{"compound": "orthorhombic Sc3P", "space_group": "Pnma, #62", "system": "after r2SCAN structural relaxation, unit cell with c < a < b", "method": "DFT (PBEsol)", "ballistic conductance per area (across the (001) plane) [×10¹⁵ S/m²]": 0.144, "ballistic conductance per area (across the (100) plane) [×10¹⁵ S/m²]": 0.169, "ballistic conductance per area (across the (010) plane) [×10¹⁵ S/m²]": 0.158, "ballistic conductance per area (across the (110) plane) [×10¹⁵ S/m²]": 0.164, "ballistic conductance per area (across the (101) plane) [×10¹⁵ S/m²]": 0.157, "ballistic conductance per area (across the (011) plane) [×10¹⁵ S/m²]": 0.152}
{"compound": "gas-phase ion-pair formation e⁻ + ZnMeEt → ZnMe⁻ + C2H5⁺ + e⁻", "method": "B2GP-PLYP-D3(BJ)//ωB97X-D3(BJ)", "remark": "not checked against measurements", "thermochemical threshold energy at 0 K [eV]": 10.14}
{"compound": "gas-phase reaction Mo(N(CH3)2)4 → Mo(CH3NCH2)(N(CH3)2)2 + HN(CH3)2", "method": "optB88-vdW//PBE0-D3(BJ)", "remark": "the same calculation in ωB97M-V missed its lab check on main-group barriers; the saddle lies below the separated products; the products need a change of spin", "activation enthalpy at 298 K (one step) [kJ/mol]": 162.4}
{"compound": "reaction Ru(hfac)* + H* → Ru* + Hhfac* on Ru(0001)", "system": "Hhfac: hexafluoroacetylacetone (enol), hfac: hexafluoroacetylacetonate", "method": "rev-vdW-DF2", "remark": "the saddle is only one stage's, and another may be higher; the barrier may be far too high, as the path may not begin at the reactant's lowest pose; DFT didn't follow the whole path", "Ru-O distance in the transition state (breaking bond) [Å]": 2.21, "O-H distance in the transition state (forming bond) [Å]": 1.43, "magnitude of the transition state's imaginary frequency (rigid slab) [cm-1]": 1181, "net Bader charge on the adsorbate in the transition state [e]": -0.92, "zero-point correction to the forward barrier [eV]": -0.09}
{"compound": "amorphous indium gallium oxide with an atomic In:Ga ratio of 1:2", "system": "O atom (bonded to 2 In and 1 Ga; to 3 In and 1 Ga without the defect; 2.26 Å from the defect) at an O vacancy (charge +2; the missing O was bonded to 1 In and 2 Ga; nearest metals Ga at 2.1 Å, In at 2.1 Å, Ga at 2.2 Å, Ga at 2.6 Å and Ga at 3.4 Å)", "method": "LAK on r2SCAN geometries", "remark": "such values missed their lab check; a learned potential made the glass; includes a lasting rearrangement of the glass", "quadrupole coupling C_Q of ¹⁷O [MHz]": 3.52}
{"compound": "(101) surface of α-cristobalite SiO2 with a single-silanol density of 4.9 nm⁻²", "system": "ordered monolayer of the silanetriol C11H26O4Si (O-H* + R-Si(OH)3 → O-Si(OH)2R* + H2O, R = 11-hydroxyundecyl), surface density 2.45 molecules per nm², 1 in each cell", "method": "rev-vdW-DF2", "remark": "this kind of calculation missed its lab check; such tilts were far too large; the silanes aren't cross-linked", "tilt of the tails from the surface normal [degrees]": 63}
{"compound": "electron-impact ion-pair formation from gas-phase FeOCl giving FeCl⁺ and O⁻", "method": "CCSD(T)//ωB97X-D3(BJ)", "remark": "not checked against measurements; some of this molecule's thresholds have a large triples correction; a ground state's spin is unsure", "thermochemical threshold energy at 0 K [eV]": 11.42}
{"compound": "clean Cu(111)", "system": "reaction Hf(NMe2)4 → Hf(NMe2)3* + NMe2* (Hf(NMe2)4 = tetrakis(dimethylamido)hafnium) at a full inhibitor layer of hexanethiol (bound by HexSH → C6H13S* + ½ H2; 6.1 per nm²), A = 1.48 nm², P = 10 Pa", "method": "transition-state theory on r2SCAN+rVV10", "remark": "not checked against measurements; a surface atom is drawn up, over an unknown barrier; from a constrained structure, not a true saddle; its electronic state is in doubt; the final products' energy is unknown; with estimated vibrations", "log10 of the net rate per site in s⁻¹, ignoring competing reactions (150 °C)": -49.2, "log10 of the net rate per site in s⁻¹, ignoring competing reactions (250 °C)": -40.8, "log10 of the net rate per site in s⁻¹, ignoring competing reactions (350 °C)": -35.1}
{"compound": "Mn at the Σ7 (321)[-111] symmetric tilt grain boundary in fcc Rh", "system": "substituting for Rh, 3.7 solute atoms per nm²", "method": "DFT-LDA", "magnetic moment of the Mn solute [μB]": 2.92}
{"compound": "single Ru adatom on graphene under 3% of biaxial tension", "method": "r2SCAN+rVV10", "distance to the nearest C atom (at the easiest hop's saddle) [Å]": 2.00, "height above the clean surface's outermost atom (at the easiest hop's saddle) [Å]": 1.98, "Bader charge (at the easiest hop's saddle) [e]": 0.39, "magnitude of its Hirshfeld spin moment (at the easiest hop's saddle) [μB]": 1.86}
{"compound": "monoclinic Sn4Ni3", "space_group": "C2/m, #12", "system": "r2SCAN-relaxed structure, b < c < a", "method": "HSE06 + Boltzmann transport with a constant mean free path", "remark": "the same calculation in r2SCAN missed its lab check; so anisotropic that a polycrystal's value can lie far from the mean", "ordinary weak-field Hall coefficient at 295 K (negative if electron-like) (averaged over directions) [×10⁻¹⁰ m³/C]": 3.29}
{"compound": "gaseous ReBr3", "system": "name: rhenium tribromide", "method": "ωB97X-D3(BJ)", "Hirshfeld charge on the Re atom [e]": 0.38, "least positive Hirshfeld charge on one Br atom [e]": -0.13, "most positive Hirshfeld charge on one Br atom [e]": -0.12, "Hirshfeld spin population on the Re atom": 3.36, "lowest Hirshfeld spin population on one Br atom": 0.18, "highest Hirshfeld spin population on one Br atom": 0.23}
{"compound": "the gas-phase reaction Hf(NH2)(OMe)3 → Hf(NH2)(OMe)2 + OMe", "method": "PBE0-D3(BJ)", "Hf-O distance to the leaving ligand in the reactant [Å]": 1.919, "total Wiberg-Mayer bond order to the leaving ligand": 0.96, "relaxed force constant of the bond that breaks [N/m]": 387, "Bader charge on the leaving ligand in the reactant [e]": -0.68, "electronic dissociation energy to unrelaxed fragments [kJ/mol]": 504}
{"compound": "gaseous TeH(SH)", "system": "name: hydrido(sulfanyl)tellurium", "method": "ωB97X-D3(BJ)", "zero-point energy [eV]": 0.446}
{"compound": "gas-phase reaction Al(C2H5)2(CH3) → Al(C2H5)(CH2)(CH3) + CH3", "method": "rev-vdW-DF2//PBE0-D3(BJ)", "remark": "not checked against measurements", "reaction enthalpy at 298 K [kJ/mol]": 339.3}
{"compound": "the gas-phase dissociative electron attachment e⁻ + PH2(tBu) → PH(tBu)⁻ + H", "method": "ωB97M-V//ωB97X-D3(BJ)", "remark": "not checked against measurements", "thermochemical threshold energy at 0 K [eV]": 2.38}
{"compound": "reaction in water of the H2PO4⁻ anion with the silicon nitride model compound Si(NH2)3-NH2 to break the Si–N bond", "system": "associative pathway, 3 additional explicit waters, etchant concentration 1 mol/L", "method": "LC-ωPBE-D3(BJ)/SMD//B3LYP-D4", "remark": "this method missed its lab check", "Gibbs energy of the reactant complex relative to the separated reactants (25 °C) [kJ/mol]": 4.6, "Gibbs energy of the first transition state relative to the separated reactants (Si-O forms, 25 °C) [kJ/mol]": 25.8, "Gibbs energy of the first intermediate relative to the separated reactants (adduct, 25 °C) [kJ/mol]": -26.3, "Gibbs energy of the second intermediate relative to the separated reactants (adduct, 25 °C) [kJ/mol]": -25.6, "Gibbs energy of the second transition state relative to the separated reactants (Si-N breaks, 25 °C) [kJ/mol]": -13.2, "Gibbs energy of the product complex relative to the separated reactants (25 °C) [kJ/mol]": -95.1}
{"compound": "the aqueous cleavage of the Si-O bond of Si(OSiH3)3-OSiH3 (a cluster model of SiO2) by F⁻", "system": "3 further explicit waters, etchant at 1 mol/L, associative path", "method": "r2SCAN-D4/SMD//B3LYP-D4", "remark": "this method missed its lab check", "Gibbs energy of the reactant complex relative to the separated reactants (25 °C) [kJ/mol]": 42.6, "Gibbs energy of the intermediate relative to the separated reactants (adduct, 25 °C) [kJ/mol]": 26.2, "Gibbs energy of the second transition state relative to the separated reactants (Si-O breaks, 25 °C) [kJ/mol]": 74.1, "Gibbs energy of the product complex relative to the separated reactants (25 °C) [kJ/mol]": 33.8}
{"compound": "a single Cu adatom on Ta(110) with Cu in a quarter of its top layer", "method": "r2SCAN+rVV10", "remark": "this method missed its lab check on metal adatoms; the added element's arrangement is assumed", "adsorption energy from the free atom (negative if bound) [eV]": -3.926}
{"compound": "substitutional N at the O site in amorphous Ga2O3", "system": "O site originally coordinated by three Ga atoms at 1.86, 1.86 and 1.91 Å", "method": "HISS", "remark": "a learned potential made the glass; not checked against measurements, and a related check on crystals missed; a single hole may be bound too weakly; one site in one model", "transition level below conduction band (0/-1) [eV]": 2.16, "transition level above valence band (0/-1) [eV]": 2.57}
{"compound": "gaseous RuCpH", "system": "name: (cyclopentadienyl)hydridoruthenium", "method": "r2SCAN-D4//ωB97X-D3(BJ)", "remark": "not checked against measurements", "vertical ionization energy [eV]": 7.27, "adiabatic ionization energy [eV]": 7.00, "vertical electron affinity [eV]": 0.51}
{"compound": "SiHBr2 adsorbed on Si-terminated hexagonal MoSi2(10-11)", "method": "rev-vdW-DF2", "remark": "this method missed its lab check; the surface itself rearranges; some starts fell apart, so it may be short-lived", "formation energy (against HBr(g), SiH4(g) and H2(g)) [eV]": -2.52}
{"compound": "amorphous indium gallium oxide with an atomic In:Ga ratio of 1:1", "system": "In atom (neighbours O at 2.13, 2.19, 2.20 and 2.37 Å; nearest metal Ga at 3.13 Å; 2.01 Å from the defect) with the most spin in its sphere at an O vacancy (charge +1; the missing O was bonded to 2 In and 1 Ga; nearest metals In at 2.0 Å, Ga at 3.1 Å, In at 3.1 Å, Ga at 3.2 Å and Ga at 3.2 Å)", "method": "HSE06 on r2SCAN geometries", "remark": "a learned potential made the glass; this form is never the stable one in HSE06", "net s spin on the atom (in its PAW sphere) [electrons]": 0.279, "net p spin on the atom (in its PAW sphere) [electrons]": 0.096, "net d spin on the atom (in its PAW sphere) [electrons]": 0.000}
{"compound": "product complex of the gas-phase protolysis MoH2Cp2 + N2H4 → MoH(NH2NH)Cp2 + H2", "system": "singlet state", "method": "PW6B95-D3(BJ)//ωB97X-D3(BJ)", "remark": "not checked against measurements", "enthalpy at 298 K relative to the separated reactants [kJ/mol]": 155.5}